DFT results

r2SCAN+D3(BJ)-ATM predicts that Re3MoS3Se2Te3 (No. 8) (remark: doubtful: it includes the strain energy of another functional's geometry) has a ΔE_mix vs. Cm Mo4S3Se2Te3 and Cm Re4S3Se2Te3 of 8.666 meV/atom.